A (101)-oriented surface of LaAuO in P4/nmm (14.1 Å slab) was studied in HSE06, where its electron affinity equals 3.40 eV.
Within r²SCAN, a (010)-oriented surface of ScIn₂N₃ in Immm (9.3 Å slab) is found to have an electron affinity of 3.21 eV.
An ultrathin sheet of Te₂As₂S in R3̄m (2L) was studied in HSE12s, where its electron affinity equals 3.90 eV.
Within BLYP+D3(BJ), an ultrathin sheet of In₆TeS₂Se₃ (remark: doubtful) is found to have an electron affinity of 3.97 eV.